First-principles data

Crystal	Symmetry	Case	Method	Binding energy from the Fermi level [eV]	Binding energy shift [eV]	Initial state part of the shift [eV]	Screening part of the shift [eV]
Nb7Co6	R-3m	Co 2p core level, reference: CoTe2, in space group 164	DFT (r2SCAN)	778.31	0.25	0.69	-0.44